First-principles data

compound; symmetry; system; method; remark; result; experiment
Cs2MnCl4; C2/m; Fe substituting for Mn, 1 in 4; GGA-PBEsol; -; "net spin moment of the cell 0.997 μB; largest spin moment on one atom 4.333 μB"; -
triclinic Sc5SbTe5; P-1; V_Te^{0} defect (site 3 of 3), 33-atom cell, μi = μi(pure element); MS-B86bl; doubtful: it includes the strain energy of another functional's geometry; formation energy 3.55 eV; -
triclinic LiH3Se2O6; P1; -; GW (G0W0@r2SCAN); -; "calculated widest gap near the Fermi level 7.102 eV; calculated gap between filled and empty levels 7.102 eV"; LiH3Se2O6 (Pc): optical gap 4.9 eV (single crystal, 298 K, approximate value, optical absorption edge)
monoclinic HfSbSe4; C2/m; Sb_Hf^{0} defect, 36 atoms/cell; r2SCAN+D3(BJ)-ATM; -; density of states within about 0.4 eV of the Fermi level 0.315 states/eV per atom; -